Compound; Space group; Theory; Volumetric mass density [g/cm³]; Energy relative to the most stable decomposition products [meV per atom]; Cohesive energy [eV atom⁻¹]; D(EF) [per eV per atom]
Fe2Ti3Ta2O13; Pm; PBE; 5.60; 65; 6.65; 0.19